Computed values

## Ga8P4As3Sb (P3m1), +2% uniaxial strain along [11-20]
r2SCAN results
remark: doubtful: the k-mesh, or the interpolation on it, may be too coarse
shortest distance from Sb to its first shell of neighbours: 2.543 Å
longest distance from Sb to its first shell of neighbours: 2.647 Å

## In5GaAs2Sb4 (Pm)
r2SCAN results
shortest distance from Sb to its first shell of neighbours: 2.956 Å
longest distance from Sb to its first shell of neighbours: 3.130 Å